* monoclinic GaAlP2 (P21/m): r²SCAN formation energy -0.41 eV per atom
* rhombohedral CdAlSbTe (R3m): GGA-PBEsol formation energy -0.24 eV per atom
* LuScN2 (Cmmm): r²SCAN formation energy -2.11 eV per atom
* rhombohedral Hg4ZnS4Se (R3m): PBEsol+D3(BJ) formation energy -0.30 eV per atom